binary-encounter-Bethe (BEB) theory on G0W0 levels//ωB97X-D3(BJ) predicts that gaseous GaCl2(dmae) (name: dichloro(2-dimethylaminoethoxo)gallium) (remark: not checked against measurements) has a k_iz (Maxwellian, T_e = 2 eV) of 4.4e-16 m³/s, a k_iz (Maxwellian, T_e = 3 eV) of 4.1e-15 m³/s, a k_iz (Maxwellian, T_e = 5 eV) of 2.9e-14 m³/s and a k_iz (Maxwellian, T_e = 10 eV) of 1.6e-13 m³/s. binary-encounter-Bethe (BEB) theory on G0W0 levels//ωB97X-D3(BJ) predicts that gaseous S(NEtMe)2 (name: bis(ethylmethylamido)sulfur) (remark: not checked against measurements) has a k_iz (Maxwellian, T_e = 2 eV) of 9.4e-16 m³/s, a k_iz (Maxwellian, T_e = 3 eV) of 6.5e-15 m³/s, a k_iz (Maxwellian, T_e = 5 eV) of 3.8e-14 m³/s and a k_iz (Maxwellian, T_e = 10 eV) of 1.9e-13 m³/s.